Task: estimate the AM05 result for cubic Hf₄Ta₄Ti₇Mn [P-43m] (remark: doubtful: it includes the strain energy of another functional's geometry).
Answer: formation energy 0.08 eV/atom

Task: estimate the SevenNet-l3i5 (machine-learned potential) result for tetragonal Gd₂O₃ [P-4m2].
Answer: formation energy -3.27 eV/atom
Experiment gives Gd2O3 (phase not stated) a formation enthalpy of -1816 kJ/mol (from heat of combustion of Gd metal, per Gd atom).

Task: estimate the BEEF-vdW result for beta-V₂O₅ (remark: doubtful: it includes the strain energy of another functional's geometry).
Answer: formation energy -2.26 eV/atom
Measurements on V2O5 (Pmmn) find a formation enthalpy of -370.6 kcal/mol (298.15 K).

Task: estimate the r2SCAN result for orthorhombic BaSrGa₂F₁₀ [Imm2].
Answer: formation energy -3.36 eV/atom

Q: What does RPA@r2SCAN give for Nb3In [P4/mmm]?
A: The formation energy is -0.07 eV/atom.

Q: What does BLYP give for trigonal Li₂PbF₆ [P-31m]?
A: The formation energy is -2.53 eV/atom.

Q: What does TPSS give for beta-PbO₂ (remark: doubtful: it includes the strain energy of another functional's geometry)?
A: The formation energy is -0.84 eV/atom.
When PbO2 (P42/mnm) is measured, the formation enthalpy is -270.06 kJ/mol (298 K).

Q: What does MACE-MPA-0 (machine-learned potential) give for TiAlTa2O8 [P2]?
A: The formation energy is -3.07 eV/atom.

Q: What does PBEsol give for cubic Sr₂RuAlSe₆ [Fm-3m]?
A: The formation energy is -0.75 eV/atom.

Task: estimate the vdW-DF-C09 result for tetragonal Ca₇Bi₃O₂ [I4/mmm].
Answer: formation energy -1.75 eV/atom

Task: estimate the PET-OMat-S (machine-learned potential) result for tetragonal AgAl₃P₂Se₂ [P-4m2].
Answer: formation energy -0.61 eV/atom

Q: What does r2SCAN give for tetragonal USbSe [P4/nmm]?
A: The formation energy is -1.22 eV/atom.